DFT results

crystal	space group	system	theory	remark	result
hexagonal Bi2Ge3O9	P63/m	-3.6% biaxial strain parallel to (11-20)	PET-OMAD-S+D3(BJ) (machine-learned potential)	-	ΔE vs. the undeformed cell 15.55 meV atom⁻¹; average in-plane stress (σ_xx + σ_yy)/2 (tensile > 0) -5.176 GPa
tetradymite (Bi2Te2S)	-	shear strain of +2.25% between the [1-100] and [0001] directions	SevenNet-l3i5+D3(BJ) (machine-learned potential)	-	ΔE vs. the undeformed cell 1.112 meV atom⁻¹; σ_shear 0.510 GPa
litharge (PbO)	-	shear strain of +6.75% between the [100] and [001] directions	optB86b-vdW	-	ΔE vs. the undeformed cell 5.607 meV atom⁻¹; σ_shear 1.317 GPa
monoclinic Mo4Rh8Co3Ni	Cm	+2% equibiaxial strain in (010), other strain components zero	MACE-MPA-0 (machine-learned potential)	-	ΔE vs. the undeformed cell 20.45 meV atom⁻¹; average in-plane stress (σ_xx + σ_yy)/2 (tensile > 0) 11.29 GPa
rhombohedral Rb3SbF6	R3	-2% biaxial strain parallel to (0001)	SevenNet-l3i5 (machine-learned potential)	-	ΔE vs. the undeformed cell 2.742 meV atom⁻¹; average in-plane stress (σ_xx + σ_yy)/2 (tensile > 0) -0.969 GPa
Sn3Ge4Si3	Imm2	+1.5% biaxial strain in the (001) plane	SevenNet-0 (machine-learned potential)	-	ΔE vs. the undeformed cell 2.161 meV atom⁻¹; average in-plane stress (σ_xx + σ_yy)/2 (tensile > 0) 0.862 GPa
NaMg2AlSeS3	Cm	-2% biaxial strain in the (010) plane	r2SCAN	-	ΔE vs. the undeformed cell 2.830 meV atom⁻¹; average in-plane stress (σ_xx + σ_yy)/2 (tensile > 0) -0.945 GPa
orthorhombic NiSi	Pnma	shear strain of +6.75% between the [001] and [010] directions	MACE-MPA-0 (machine-learned potential)	-	ΔE vs. the undeformed cell 18.27 meV atom⁻¹; σ_shear 7.065 GPa
orthorhombic Li3NbS2Se2	Cmm2	-1.6% biaxial strain parallel to (100)	r2SCAN	-	ΔE vs. the undeformed cell 1.329 meV atom⁻¹; average in-plane stress (σ_xx + σ_yy)/2 (tensile > 0) -0.345 GPa
rhombohedral Ge6SnTe8	R-3	shear strain of +1.5% between the [11-20] and [0001] directions	rev-vdW-DF2	-	ΔE vs. the undeformed cell 0.113 meV atom⁻¹; σ_shear 0.081 GPa
Ba3SSe2	P-3m1	+2% biaxial strain in the (11-20) plane	LDA	-	ΔE vs. the undeformed cell 6.363 meV atom⁻¹; average in-plane stress (σ_xx + σ_yy)/2 (tensile > 0) 1.596 GPa
Ta3NbO10	Cm	+0.8% biaxial strain in the (001) plane	PET-OMat-S+D3(BJ) (machine-learned potential)	-	ΔE vs. the undeformed cell 2.622 meV atom⁻¹; average in-plane stress (σ_xx + σ_yy)/2 (tensile > 0) 3.720 GPa
Ta2Ru4CoNi	P4/mmm	-2% uniaxial strain along [001]	CHGNet 0.3.0 (machine-learned potential)	doubtful: it relaxed to a cell whose proportions differ from the given one's by over 8%	ΔE vs. the undeformed cell 0.656 meV atom⁻¹; axial stress under uniaxial loading (tensile positive) -0.784 GPa
trigonal ordered WSe1.25Te0.75	P3m1	-1% biaxial strain parallel to (0001)	rev-vdW-DF2	-	ΔE vs. the undeformed cell 3.094 meV atom⁻¹; average in-plane stress (σ_xx + σ_yy)/2 (tensile > 0) -2.010 GPa
corundum-type V2O3	R-3c	+1% uniaxial deformation along [11-20]	PBEsol	doubtful	ΔE vs. the undeformed cell 0.668 meV atom⁻¹; axial stress under uniaxial loading (tensile positive) 2.440 GPa
rhombohedral ZnGaAsS	R3m	-1.6% biaxial strain parallel to (0001)	PET-MAD-S 1.6 (machine-learned potential)	-	ΔE vs. the undeformed cell 5.299 meV atom⁻¹; average in-plane stress (σ_xx + σ_yy)/2 (tensile > 0) -2.518 GPa
hexagonal W3GaC2	P63/mmc	-2.4% biaxial strain parallel to (0001)	PET-MAD-S 1.6 (machine-learned potential)	-	ΔE vs. the undeformed cell 6.922 meV atom⁻¹; average in-plane stress (σ_xx + σ_yy)/2 (tensile > 0) -3.096 GPa
orthorhombic NdGaO3	-	+3% equibiaxial strain in (001), other strain components zero	PBEsol	doubtful: the run may have ended in a false, metastable or unconverged electronic or spin state	ΔE vs. the undeformed cell 46.26 meV atom⁻¹; average in-plane stress (σ_xx + σ_yy)/2 (tensile > 0) 10.29 GPa
trigonal Cd5ZnSSe5	P3m1	-3% biaxial strain parallel to (0001)	HSE06	doubtful: two programs disagree under PBEsol	ΔE vs. the undeformed cell 14.66 meV atom⁻¹
rhombohedral In2Al5As4Sb3	R3m	+1.5% uniaxial deformation along [0001]	PBEsol	-	ΔE vs. the undeformed cell 1.843 meV atom⁻¹; axial stress under uniaxial loading (tensile positive) 1.461 GPa
RbVBr6	F-43m	+3% uniaxial strain along [001]	vdW-DF-cx	-	ΔE vs. the undeformed cell 0.859 meV atom⁻¹; axial stress under uniaxial loading (tensile positive) 0.311 GPa
Ti4CoCu8Al3	P4/mmm	+0.8% biaxial strain in the (001) plane	PET-OMat-S (machine-learned potential)	-	ΔE vs. the undeformed cell 0.252 meV atom⁻¹; average in-plane stress (σ_xx + σ_yy)/2 (tensile > 0) 0.377 GPa
trigonal NiAg4Al5	P3m1	-1% biaxial strain parallel to (0001)	EAM (force field)	doubtful: it relaxed to a cell whose proportions differ from the given one's by over 8%	ΔE vs. the undeformed cell 2.031 meV atom⁻¹; average in-plane stress (σ_xx + σ_yy)/2 (tensile > 0) -2.053 GPa
trigonal CoCu2	P-3m1	+3% biaxial strain parallel to (0001)	PET-OMat-S (machine-learned potential)	-	ΔE vs. the undeformed cell 19.35 meV atom⁻¹; average in-plane stress (σ_xx + σ_yy)/2 (tensile > 0) 8.366 GPa
MgCd6S7	R3m	-0.75% biaxial strain in the (0001) plane	PET-OMat-S (machine-learned potential)	-	ΔE vs. the undeformed cell 0.771 meV atom⁻¹; average in-plane stress (σ_xx + σ_yy)/2 (tensile > 0) -0.667 GPa
trigonal GeSi5	P-3m1	+2% uniaxial deformation along [0001], cell otherwise fixed	Tersoff (force field)	-	ΔE vs. the undeformed cell 4.579 meV atom⁻¹; axial stress under uniaxial loading (tensile positive) 3.548 GPa
rhombohedral GaB4P5	R3m	-1% biaxial strain parallel to (0001)	PET-OMat-S (machine-learned potential)	-	ΔE vs. the undeformed cell 2.208 meV atom⁻¹; average in-plane stress (σ_xx + σ_yy)/2 (tensile > 0) -2.749 GPa
In7Te10	R32	+1.5% biaxial strain in the (0001) plane	r2SCAN	-	ΔE vs. the undeformed cell 1.379 meV atom⁻¹; average in-plane stress (σ_xx + σ_yy)/2 (tensile > 0) 0.400 GPa
tetragonal Nb3Si2	P4/mbm	-0.8% biaxial strain parallel to (100)	MACE-MPA-0 (machine-learned potential)	-	ΔE vs. the undeformed cell 2.439 meV atom⁻¹; average in-plane stress (σ_xx + σ_yy)/2 (tensile > 0) -3.159 GPa
orthorhombic Y2GaAl4Si	Amm2	-0.75% biaxial strain parallel to (001)	PET-OMat-S (machine-learned potential)	-	ΔE vs. the undeformed cell 0.712 meV atom⁻¹; average in-plane stress (σ_xx + σ_yy)/2 (tensile > 0) -0.812 GPa
Rh2O3(II)-type In2O3	-	shear strain of +1.2% between the [001] and [010] directions	LDA	-	ΔE vs. the undeformed cell 0.321 meV atom⁻¹; σ_shear 0.701 GPa
RhPdO2	R-3m	-2.4% uniaxial strain along [0001]	MACE-MPA-0 (machine-learned potential)	-	ΔE vs. the undeformed cell 5.236 meV atom⁻¹; axial stress under uniaxial loading (tensile positive) -5.579 GPa